1. an intermediate of the gas-phase protolysis PtF6 + HBr → PtBrF5 + HF, triplet, whose only reacting bonds are the old Pt-F and the new H-F: ωB97X-D3(BJ) length of the Pt–F bond that is cleaved in the reaction 2.13 Å, Mayer bond order for the platinum–fluorine bond that undergoes cleavage in the reaction 0.32, length of the H–Br bond that is cleaved in the reaction 4.98 Å, Mayer bond order for the hydrogen–bromine bond that undergoes cleavage in the reaction 0.00, d(Pt–Br) for the bond formed by the reaction 3.26 Å, Mayer bond index of the Pt-Br bond that the reaction creates 0.02